Calculated properties

Hf-W-Al compound Hf<sub>2</sub>WAl<sub>3</sub> (space group #166) / PET-OMAD-S (machine-learned potential) / shear modulus (Hill average) 84.29 GPa / Young's modulus (Hill average) 210.8 GPa / elastic constant C11 243.4 GPa / elastic constant C12 85.97 GPa / elastic constant C13 87.55 GPa / elastic constant C33 256.8 GPa
Ti-Ni-Ag compound Ti<sub>2</sub>NiAg (space group #123), at the lattice parameters of Sc<sub>2</sub>NiAg / HSE / magnetic moment 0.90 μB/atom
CsKBi2O4 (space group C2) / r²SCAN (remark: doubtful: two programs disagree under PBEsol) / lattice constant b 8.913 Å
TeSe2 (space group R-3m) / LDA (VWN) / theoretical band gap 0.00 eV
LiSrAs (lithium strontium arsenide) (space group #187) / PET-OMat-S (machine-learned potential) / elastic constant C44 16.14 GPa / Poisson's ratio (Hill average) 0.222 / longitudinal speed of sound in a polycrystal 4.247 km/s / transverse speed of sound in a polycrystal 2.537 km/s / elastic Debye temperature 288.0 K
TaW3Mo4 (space group Pmmm), -0.75% biaxial strain in the (100) plane / GGA-PBEsol / volume 15.6 Å³/atom
GePtO<sub>4</sub> (space group #109) / HSE / theoretical smallest direct gap 2.889 eV
ScSeF (space group #12) / rVV10 (remark: without LO-TO splitting) / highest zone-center phonon 376 cm-1
Li<sub>2</sub>Na<sub>2</sub>ZrS<sub>3</sub>Se (space group #1) / GGA-PBEsol (remark: doubtful: it relaxed to a cell whose proportions differ from the given one's by over 8%) / formation energy -1.22 eV/atom
SnGe<sub>6</sub>Si (space group #156), 1.5 GPa / DFT-LDA / lowest optical phonon at the zone centre (negative if imaginary) 44.47 cm⁻¹
Li<sub>2</sub>RaGeSe<sub>4</sub> (space group #121) / r²SCAN / electron effective mass 0.43 m_e
Ba<sub>3</sub>SrO<sub>4</sub> (barium strontium oxide) (space group #221) / SevenNet-l3i5 (machine-learned potential) / formation energy -2.53 eV/atom
Ti4NbCo (space group P4/mmm) / MACE-MPA-0 (machine-learned potential) (remark: doubtful: it relaxed to a cell whose proportions differ from the given one's by over 8%) / elastic constant C44 29.07 GPa / Poisson's ratio (Hill average) 0.430 / longitudinal speed of sound in a polycrystal 5.373 km/s / transverse speed of sound in a polycrystal 1.882 km/s / elastic Debye temperature 253.0 K
Ba2ZrSnO6 (space group Fm-3m), at 2 GPa / PET-MAD-S 1.6+D3(BJ) (machine-learned potential) / volume 14.2 Å³/atom
KLiBe<sub>2</sub>P<sub>2</sub> (potassium lithium beryllium phosphide) (space group #164) / HSE / theoretical band gap 2.13 eV
InGa3N3Sb (space group Pm) / PET-OMat-S (machine-learned potential) / formation energy 0.03 eV/atom
In<sub>2</sub>Al<sub>3</sub>N<sub>5</sub> (indium aluminum nitride) (space group #119), at the lattice parameters of In<sub>2</sub>Ga<sub>3</sub>N<sub>5</sub> / HSE / mean distance to the nearest neighbour 2.012 Å / mean distance from the Al site to its 4 nearest neighbours 1.953 Å
CaSiTeO6 (space group P-6c2), +4.5% uniaxial strain along [0001] / r²SCAN (remark: without LO-TO splitting) / highest zone-center phonon 823 cm-1
corundum V<sub>2</sub>O<sub>3</sub> (space group #167), (11-20) in-plane biaxial strain of +1% / GGA-PBEsol / lattice constant a 4.799 Å / lattice constant c 14.37 Å / density 5.263 g/cm³ / mean distance to the nearest neighbour 1.952 Å / shortest distance from O to its first shell of neighbours 1.951 Å / longest distance from O to its first shell of neighbours 2.019 Å [lab value: unstrained V2O3 (corundum, R-3c): a = 4.952, c = 14.005 Å (298 K), density = 4.87 g/cm³ (given as specific gravity)]
Hf2N2Se (space group P-3m1) / r²SCAN (remark: without LO-TO splitting) / highest zone-center phonon 599 cm-1
Sc2SiGeSe6 (space group R3), -4.5% biaxial strain in the (0001) plane / HSE06+D3(BJ) / volume 21.7 Å³/atom
Au-In-Ga compound AuIn<sub>2</sub>Ga (space group #160) / PET-OMAD-S (machine-learned potential) / shear modulus (Hill average) 7.16 GPa / Young's modulus (Hill average) 20.61 GPa / elastic constant C11 68.68 GPa / elastic constant C12 53.72 GPa / elastic constant C13 48.82 GPa / elastic constant C33 70.14 GPa
BaSrMg<sub>4</sub>As<sub>4</sub> (barium strontium magnesium arsenide) (space group #12) / r²SCAN / hole mass (harmonic mean over directions) 0.324 m_e / shear modulus (Hill average) 38.12 GPa / Young's modulus (Hill average) 91.60 GPa / highest zone-centre vibration of the computed cell 312.4 cm⁻¹ / energy of mixing from BaMg2As2 and SrMg2As2 in the P-3m1 structure 6.070 meV/atom / Poisson's ratio (Hill average) 0.201
Zn<sub>2</sub>InGa<sub>3</sub>O<sub>8</sub> (zinc indium gallium oxide) (space group #166) / DFT-LDA / volume 10.7 Å³/atom
NbTiB<sub>4</sub> (niobium titanium boride) (space group #191) / mBEEF / theoretical band gap 0.00 eV
PbWF<sub>6</sub> (lead tungsten fluoride) (space group #225) / PET-MAD-S 1.6 (machine-learned potential) / shear modulus (Hill average) 13.14 GPa / Young's modulus (Hill average) 36.28 GPa / elastic constant C11 115.0 GPa / elastic constant C12 18.70 GPa / elastic constant C44 3.19 GPa / Poisson's ratio (Hill average) 0.381
Au<sub>2</sub>CuSbSe<sub>4</sub> (space group #121), 2 GPa / AM05 / theoretical band gap 0.00 eV
VIrSn (space group F-43m) / RPA@r²SCAN / formation energy -0.38 eV/atom
InBSb<sub>2</sub> (space group #160) / DFT-LDA / theoretical band gap 0.00 eV
ZrRhAuZn (space group I-4m2) / GGA-PBEsol (remark: without LO-TO splitting) / highest zone-center phonon 219 cm-1
HgGaI4 (space group P-1) / HSE06+D3(BJ) (remark: without LO-TO splitting) / highest zone-center phonon 253 cm-1
Zn<sub>3</sub>InAlSe<sub>6</sub> (zinc indium aluminum selenide) (space group #146) / optB88-vdW / formation energy -0.73 eV/atom